Computed values

Calculations on gaseous WBr6⁻ (doublet, anion of: tungsten hexabromide) with ωB97X-D3(BJ) yield a shortest center-to-ligand W-Br distance of 2.470 Å, a maximum centre-to-ligand W–Br distance of 2.482 Å, a minimum Br-W-Br angle of 90 ° and a widest angle at tungsten between two W–Br bonds of 180 °.
With ωB97X-D3(BJ), we obtain for gaseous WBr6⁺ (doublet, rearranged, cation of: tungsten hexabromide) a shortest W–Br interatomic distance of 2.336 Å.